We ran DFT-r2SCAN on a freestanding [100]-oriented nanowire, 1.17 nm in diameter, of ruthenium aluminide (RuAl) (Pm-3m) (24 atoms per repeat, as Al12Ru12) (remark: magnetic here, unlike the bulk, perhaps spuriously; functionals differ widely on its moments) and found that its density of states at the Fermi level is 0.743 states/(eV atom).
When a freestanding 3.07 nm thick membrane with (111) surface orientation, made of scandium trialuminide (Al3Sc) (Pm-3m) (13 atomic layers, with 3.5 H atoms/nm² adsorbed in an ordered layer on the top face) is calculated with PBEsol on rescaled r²SCAN geometries, the density of states at the Fermi level (per atom of the conductor) is 0.338 states/(eV atom).
When a free-standing 1.76 nm thick (11-20) film of Ru (P63/mmc) (13 atomic layers) is calculated with PBEsol on rescaled r²SCAN geometries (remark: functionals differ widely on its moments), the density of states at the Fermi level is 1.02 states/(eV atom).
We ran RPBE on rescaled r²SCAN geometries on a freestanding 0.83 nm thick membrane with (010) surface orientation, made of nickel monosilicide (NiSi) (Pnma) (5 atomic layers) and found that its density of states at the Fermi level is 0.395 states/(eV atom).
We ran r²SCAN on PBEsol geometries on hydrogen atoms randomly occupying carbon lattice sites in tantalum monocarbide (TaC) (Fm-3m) (12.0 per 100 lattice sites, or 24% of the C sites) and found that its density of states at the Fermi level is 0.26 states/(eV atom).
We ran RPBE on rescaled r²SCAN geometries on a free-standing 0.87 nm diameter [100] nanowire of Au (Fm-3m) (14 atoms per repeat) (remark: partly reconstructed from the ideal cut) and found that its density of states at the Fermi level is 0.395 states/(eV atom).
When chemical (antisite) disorder in CuAl (C2/m) (long-range order parameter 0.00, where 1 is ordered and 0 random) is calculated with LDA on PBEsol geometries (remark: the lattice partly rebuilt itself on relaxing; a cell changed shape, which a film might not allow; not fully relaxed), the density of states at the Fermi level is 0.27 states/(eV atom) and the energy above the perfect crystal is 0.138 eV/atom.
We ran RPBE on rescaled r²SCAN geometries on a freestanding 2.36 nm thick membrane with (001) surface orientation, made of niobium arsenide (NbAs) (I4_1md) (16 atomic layers, unlike faces with the top one Nb-terminated) and found that its density of states at the Fermi level is 0.320 states/(eV atom).